Computed values

At the r2SCAN level, orthorhombic Zn4SSe3 (Amm2, No. 38) (-1% uniaxial strain along [010]) shows a hole mass (harmonic mean over directions) of 0.307 m_e, an energy relative to the unstrained cell of 0.672 meV/atom and a uniaxial stress, positive in tension of -0.917 GPa.

At the PBEsol level, orthorhombic CsO2Cl (Cmcm, No. 63) (-1.5% biaxial strain in the (100) plane) shows a hole mass (harmonic mean over directions) of 1.964 m_e, an energy relative to the unstrained cell of 0.749 meV/atom and a mean in-plane stress, positive in tension of -0.249 GPa.

According to r2SCAN, tetragonal CuCdHgGaTe4 (I-4, No. 82) (remark: doubtful) has a hole mass (harmonic mean over directions) of 0.112 m_e.

According to vdW-DF-C09, tetragonal Rb3NbO4 (I-42m, No. 121) (+1.5% biaxial strain in the (100) plane) has a hole mass (harmonic mean over directions) of 3.528 m_e, an energy relative to the unstrained cell of 1.127 meV/atom and a mean in-plane stress, positive in tension of 0.480 GPa.

According to PBEsol, trigonal MgP2O6 (P-31m, No. 162) has a hole mass (harmonic mean over directions) of 2.737 m_e, a shear modulus (Hill average) of 115.5 GPa, a Young's modulus (Hill average) of 284.9 GPa, an elastic constant C11 of 495.4 GPa and an elastic constant C12 of 151.2 GPa.

According to r2SCAN, orthorhombic SrIn2O4 (Ama2, No. 40) (+1.5% biaxial strain in the (001) plane) has a hole mass (harmonic mean over directions) of 1.280 m_e, an energy relative to the unstrained cell of 2.379 meV/atom and a mean in-plane stress, positive in tension of 1.535 GPa.

According to SCAN, rhombohedral GaAl2B2As5 (R3m, No. 160) has a hole mass (harmonic mean over directions) of 0.194 m_e.

At the r2SCAN+D3(BJ) level, trigonal HfZr2Se6 (P-31c, No. 163) shows a hole mass (harmonic mean over directions) of 0.539 m_e and an energy relative to the P-31m order with 67% unlike pairs of -0.016 meV/atom.

At the LDA level, tetragonal Cs2GeCl3Br (I4mm, No. 107) (on the lattice of Cs2SnCl3Br) shows a hole mass (harmonic mean over directions) of 0.298 m_e.

At the r2SCAN level, trigonal CdZn7Se8 (P3m1, No. 156) shows a hole mass (harmonic mean over directions) of 0.481 m_e.

At the PBEsol level, trigonal Ca2HgO3 (P-3m1, No. 164) (remark: doubtful) shows a hole mass (harmonic mean over directions) of 0.761 m_e.

At the LDA level, monoclinic Bi2Si2O7 (C2/m, No. 12) (+0.5% biaxial strain in the (001) plane) shows a hole mass (harmonic mean over directions) of 0.860 m_e.

According to MGGAC, tetragonal KLaTe4 (P4/nbm, No. 125) has a hole mass (harmonic mean over directions) of 0.474 m_e.

At the HSE06 level, gittinsite (CaZrSi2O7) (remark: doubtful) shows a hole mass (harmonic mean over directions) of 2.621 m_e.

According to r2SCAN, monoclinic In5Br4I (C2/m, No. 12) (+3.6% shear strain between [001] and [010]) (remark: doubtful) has a hole mass (harmonic mean over directions) of 0.306 m_e.

According to TASK, monoclinic Li2Ge2S3 (C2/m, No. 12) has a hole mass (harmonic mean over directions) of 0.963 m_e.

In the lab, unstrained ZnS (phase not stated) shows a hole mass of 0.59 m_e. At the PBEsol level, trigonal ZnS (P3m1, No. 156) (-1.6% biaxial strain in the (11-20) plane) shows a hole mass (harmonic mean over directions) of 0.387 m_e, an energy relative to the unstrained cell of 4.733 meV/atom and a mean in-plane stress, positive in tension of -2.246 GPa.

At the PBEsol level, tetragonal MgPb2ZnSe4 (I-4, No. 82) shows a hole mass (harmonic mean over directions) of 0.676 m_e.

At the rVV10 level, C16H14IN3Se2 (P1) (remark: doubtful: the cell isn't fully relaxed) shows a hole mass (harmonic mean over directions) of 3.568 m_e.

At the rev-vdW-DF2 level, SnO2 (P6222) (remark: doubtful) shows a hole mass (harmonic mean over directions) of 5.564 m_e.

At the PBEsol level, tetragonal KNaTl2Cl8 (I-4, No. 82) (-1% uniaxial strain along [100]) (remark: doubtful) shows a hole mass (harmonic mean over directions) of 2.289 m_e.

According to rev-vdW-DF2, monoclinic C6Br3I3 (C2/c, No. 15) has a hole mass (harmonic mean over directions) of 1.074 m_e.

According to PBEsol, tetragonal Li2CN2 (I4/mmm, No. 139) (-1% biaxial strain in the (001) plane) has a hole mass (harmonic mean over directions) of 1.092 m_e, an energy relative to the unstrained cell of 0.601 meV/atom and a mean in-plane stress, positive in tension of -0.703 GPa.

According to AM05, tetragonal BaBiSe2F (P4/nmm, No. 129) (+1.5% uniaxial strain along [110]) (remark: doubtful) has a hole mass (harmonic mean over directions) of 1.918 m_e.